crystal & case & theory & remark & electric quadrupole coupling constant C_Q of the O-17 nucleus [MHz] \\
\hline
a-InGaZnO$_{4}$ at a low density of 4.75 g/cm³ & O atom (bonded to 1 In and 3 Zn at 1.93 to 2.18 Å), melt-quench model no. 1, without defects & HSE06 on r²SCAN geometries & such values missed their lab check; a learned potential made the glass & 2.18 \\
amorphous InGaZnO_x (In/Ga/Zn molar ratio 2/2/1) & O atom (bonded to 1 In, 2 Ga and 1 Zn at 1.92 to 2.26 Å), melt-quench model no. 2, without defects & r²SCAN with semicore states & such values missed their lab check; a learned potential made the glass & -2.53 \\